Computed values

* MnCl2(10-14), top Mn atom (originally bonded to 5 Cl) carrying 1 PF3, 1.58 nm² cell: r²SCAN+rVV10 Bader charge of the Mn atom 1.40 e, total Bader charge of the ligands 0.03 e, outward displacement of the Mn atom 0.11 Å, length of the Mn atom's shortest bond to the surface 2.44 Å, number of the Mn atom's remaining bonds to the surface 5